{"compound": "hexagonal ScAuZn4", "space_group": "P6/mmm", "method": "r2SCAN meta-GGA", "reflectance (450 nm) [%]": 55, "reflectance (550 nm) [%]": 53, "reflectance (633 nm) [%]": 60, "reflectance (650 nm) [%]": 61}
{"compound": "Y2Rh", "space_group": "Pnma", "method": "r2SCAN meta-GGA", "colour CIELAB (L*)": 75, "colour CIELAB (a*)": -1, "colour CIELAB (b*)": -2, "colour CIELAB (C*)": 3}